Computed values

compound	symmetry	case	functional	remark	result
(010)-oriented Y₅HfN₆ surface	C2/m	5.1 Å film	HSE12s	-	calculated VBM–CBM gap 0.00 eV
MoCrC₂	P3̄m1	Ni dopant on a Cr site (site 1 of 2), 1 in 8	DFT (PBEsol)	-	energy of substitution 2.15 eV
HfZr₂Ag	-	slab model of the (110) surface, about 9 Å thick, with Sc for the outermost Zr	DFT (PBEsol)	-	average nearest-neighbor distance 2.917 Å; height difference Δz between the highest and lowest atoms 6.621 Å; distance from a substituted site to the nearest host atom in the film 2.915 Å
HfNi4	I4/m	-	DFT (r2SCAN)	-	density of states within about 0.4 eV of the Fermi energy 1.091 states/eV per atom; polycrystalline shear modulus in the Voigt-Reuss-Hill approximation 55.39 GPa; Hill Young's modulus EH 151.9 GPa; elastic tensor component C11 271.0 GPa; elastic tensor component C12 141.1 GPa; elastic tensor component C13 175.0 GPa
Sn2PtSe6	C2/m	sheet, 1 layer	r²SCAN+rVV10	-	energy of cleavage 0.30 J/m²
TiV2C2	Immm	N substituting for C, 25% N	hybrid DFT (HSE06)	-	density of states within about 0.4 eV of the Fermi energy 0.287 states/eV per atom
PbTi₃O₇	P2₁/m	Sb dopant on a Ti site (site 3 of 3), 1 in 12	hybrid DFT (HSE06)	-	calculated widest DOS gap near the Fermi level EF 2.573 eV; calculated gap between the highest occupied and lowest unoccupied levels 0.628 eV; total magnetic moment per cell 1 Bohr magnetons; maximum atom-resolved spin moment 0.298 Bohr magnetons
HfNb3C2N2	Cm	(010) surface, 4.6 Å film	r²SCAN+SOC	-	work function 3.88 eV
VNi₂Al	P4/mmm	Pd dopant on a Ni site, 1 in 16	DFT (r2SCAN)	-	lattice parameter a 2.656 Å; cell parameter along the c axis 6.725 Å; average distance from the impurity site to the 12 nearest atoms 2.615 Å; volume change per atom 1.363 %
RbCrC₂O₆	R3̄	neutral C vacancy, 40-atom cell	DFT-LDA	-	total magnetic moment per cell 8 Bohr magnetons; maximum atom-resolved spin moment 2.990 Bohr magnetons
Y6RuIn2	P31m	-	BLYP	-	density of states within about 0.4 eV of the Fermi energy 1.269 states/eV per atom
HfPtSi	Pnma	Bi dopant on a Hf site, 1 in 8	MACE-MPA-0+D3(BJ) (machine-learned potential)	-	energy of substitution 4.33 eV
TaWMo₂C₄	P3m1	P dopant on a C site (next to 3 Ta and 3 W), 1 in 16	DFT-LDA	doubtful: it includes the strain energy of another functional's geometry	energy of substitution 0.50 eV
ZrNi2Cu	I4/mmm	-	DFT (PBEsol)	-	density of states within about 0.2 eV of the Fermi energy 0.411 states/eV per atom; mean Fermi velocity ⟨vF⟩ 4.453 10⁵ m/s; polycrystalline shear modulus in the Voigt-Reuss-Hill approximation 68.09 GPa; Hill Young's modulus EH 180.9 GPa; elastic tensor component C11 234.4 GPa; elastic tensor component C12 149.8 GPa
CaLa₄Au₅	-	slab model of the (110) surface, about 10 Å thick ({110} on the underlying cubic axes)	DFT (PBEsol)	-	calculated VBM–CBM gap 0.00 eV
Nb6RhAu	Pm-3	neutral Rh-on-Au antisite, 32-atom cell, from the pure elements	DFT (r2SCAN)	-	formation energy -0.67 eV
(010)-oriented Sr₂ZnAl₃ surface	Cm	11.7 Å film	r²SCAN+D3(BJ)	-	work function 3.29 eV
ordered Ga₀.₂Al₀.₈N	Cm	neutral Al vacancy (site 3 of 4), 50-atom cell	DFT (r2SCAN)	-	total magnetic moment per cell 3 Bohr magnetons; maximum atom-resolved spin moment 0.563 Bohr magnetons
La2Ti2O7	C2/m	(110) surface, 17.3 Å film	r²SCAN+rVV10	-	surface energy σ 0.98 J/m²
Ni₂B	I4/mcm	-	DFT-LDA	-	density of states within about 0.4 eV of the Fermi energy 0.648 states/eV per atom
RuCu₄Al₅	Cm	neutral Al vacancy (next to 5 Al, 4 Cu and 2 Ru), 30-atom cell, from the pure elements	r²SCAN+SOC	doubtful: it includes the strain energy of another functional's geometry	formation energy 2.42 eV
Zr3Ti2O5	C2/m	-	DFT (r2SCAN)	-	E_f -2.74 eV per atom
ordered Mg₀.₂₅Cd₀.₅Zn₀.₂₅Te₀.₇₅S₀.₂₅	Cm	-	hybrid DFT (HSE06)	-	volume 30.5 Å³/atom
Zr₂AgIn	I4/mmm	Pb dopant on an In site, 1 in 8	DFT-LDA	doubtful: it includes the strain energy of another functional's geometry	energy of substitution 0.11 eV